* calcium zirconium oxide Ca2Zr7O16 (#148), neutral oxygen vacancy, site 6c at 0 0 0.42, O-rich: r²SCAN E_f 5.91 eV
* (001) Sc2Mg2PdPt2Zn surface (#115), terminated by PtZn over ScMg: r²SCAN electron work function 4.13 eV
* yttrium tantalum nitride YTa3N6 (#11), nitrogen vacancy, site 2e at 0.47 0.25 0.1, in equilibrium with the phases into which the crystal would decompose: r²SCAN with HSE06 band edges (remark: further charges may be stable) ΔEf(q = +3) with the Fermi energy at the VBM -3.53 eV, ΔEf(q = +2) with the Fermi energy at the VBM -2.24 eV, ΔEf(q = +1) with the Fermi energy at the VBM -0.95 eV, ΔEf(q = 0) with the Fermi energy at the VBM 0.34 eV
* Tb3ONSe2 (C2/m), F on O's site: HSE (remark: 4f levels left out) donor level (+/0) above Ev 2.88 eV, donor level (+/0) below Ec 0.06 eV